Simulation summary

Within PBEsol+DMFT at 600 K, paramagnetic, Sr2NiSbO6 (I4/m) (double counting: following, kelvin: 600) is found to have a DMFT band gap in the paramagnetic phase of 0.0 eV, a largest long-time local moment (z component, paramagnetic DMFT) of 1.0 Bohr magnetons and a largest unscreened (instantaneous) local moment along one axis within DMFT of 1.37 Bohr magnetons.

Within r²SCAN, Hf2SnO6 (Pbcn) is found to have a density of 8.69 g/cm3 and an atomisation energy per atom of 6.80 eV/atom.